Simulation summary

When monoclinic Y3NiGa [C2/m] is calculated with DFT-r2SCAN, the density is 5.40 g/cm^3, the energy above the convex hull of competing phases is 42 meV per atom, the E_coh per atom is 4.41 eV/atom and the DOS at EF is 0.68 per eV per atom. When monoclinic Ca2(BF4)F3 [C2/m] is calculated with r2SCAN+rVV10, the mean atomic volume is 14 Å^3/atom.